Simulation summary

titanium dioxide-II, neutral Li interstitial (Li_i), 24-site supercell, μ_Ti at the Ti-rich limit
functional: PET-OMat-S+D3(BJ) (machine-learned potential)
formation energy E_f: -1.51 eV

TiSnS2Se2 in P3m1, neutral S-on-Sn antisite, 24-atom cell, from the pure elements
functional: r²SCAN+D3(BJ)
formation energy E_f: 2.64 eV